First-principles data

| Crystal | Symmetry | Case | Theory | Li insertion capacity [mAh/g] |
|---|---|---|---|---|
| K2BaV2(PO4)4 | P-1 | element: Li | derived from the filling of voids (a learned potential's choice of filling) | 75 |
| NiRe2O8 | P-3m1 | element: Li | r2SCAN+U | 94 |
| NiTc2O8 | P-3 | element: Li | r2SCAN+U | 69 |
| TaVO5 | Pnma | element: Li | r2SCAN+U | 84 |
| NiFe2Si2O8 | P21/c | element: Li | r2SCAN+U | 74 |
| Ni2TiSi2O8 | P21/c | element: Li | derived from the filling of voids (a learned potential's choice of filling) | 38 |
| BeV2O6 | P-1 | element: Li | r2SCAN+U | 64 |
| V5O12 | P21/c | - | r2SCAN+U | 59 |
| TiV2MoO10 | Pmn21 | element: Li | r2SCAN+U | 65 |
| KFeMo2O8 | P-3m1 | element: Li | derived from the filling of voids (a learned potential's choice of filling) | 64 |
| Fe2Si4O11 | P-1 | element: Li | derived from the filling of voids (a learned potential's choice of filling) | 66 |